CdZn5SSe5 in Pm by DFT-PBEsol → bulk modulus B0 64 GPa